Simulation summary

According to PBEsol, Si: the Si(001) surface with 1 B, 1 Ge and 1 Si added, structure f57365 has an energy from the start of 1.19 eV.